Computed values

| formula | space group | system | functional | remark | result |
|---|---|---|---|---|---|
| La5NS4 | I4/mmm | - | PBEsol | - | lowest optical-branch frequency at the BZ center (negative for an imaginary mode) 39.18 1/cm |
| francium potassium chromium oxide FrK2CrO4 | #121 | (100)-oriented surface, 12.7 Å thick film | r2SCAN | - | maximum spin magnetic moment on a single atom 0.831 μ_B |
| Mg2VI6 | P-1 | S substituting for I (next to 3 Mg), 1 in 24 | BEEF-vdW | - | calculated widest gap in the density of states around EF 1.327 eV; calculated E_LUMO − E_HOMO 0.000 eV |
| perovskite ZnGeO3 | #62 | (001)-oriented surface, 10.0 Å thick film | HSEsol | - | ionisation energy 8.1 eV |
| intermetallic Hf4ZrCo5 | #123 | (110)-oriented surface, 6.6 Å thick film | r2SCAN | doubtful | magnetic moment 0.2 μB/atom |
| Na3MgHP2O8 | #2 | Si(P), 1 of 6 replaced | r2SCAN | - | net spin magnetization integrated over the cell 1 μ_B; maximum spin magnetic moment on a single atom 0.408 μ_B |
| MnFeAs | P-62m | (10-10) surface, 21.4 Å film | HISS | - | calculated E_gap 0.0 eV |
| lithium calcium iodide Li2CaI4 | #12 | - | r2SCAN | - | formation energy -1.7 eV per atom |
| Ag2SiSe3 | #36 | - | PBEsol | - | formation energy -0.2 eV per atom |
| Ba2Sn2S3O3 | #69 | - | SevenNet-l3i5 (machine-learned potential) | doubtful: the cell and its end members may not have kept one structure | excess enthalpy over a mechanical mixture of Pm-3m BaSnO3 and Pm-3m BaSnS3 153.7 meV/atom |
| Ta2GaC MAX phase | - | Cl(C), 1 of 8 replaced | r2SCAN | - | substitution energy 5.0 eV |
| Ge3SiC | Cm | Al substituting for Si (next to 1 C), 25% Al | optB88-vdW | - | average DOS within approximately ±0.4 eV of the Fermi level 0.094 states/eV per atom |